Simulation summary

We ran r²SCAN on glassy Fe₀.₇₃B₀.₁₄Sc₀.₁₃ (remark: a learned potential made the glass) and found that its cv (harmonic, 100 K) is 0.254 kJ/(kg K), its cv (harmonic, 150 K) is 0.350 kJ/(kg K), its cv (harmonic, 200 K) is 0.404 kJ/(kg K), its cv (harmonic, 250 K) is 0.437 kJ/(kg K), its cv (harmonic, 300 K) is 0.457 kJ/(kg K) and its cv (harmonic, 400 K) is 0.481 kJ/(kg K).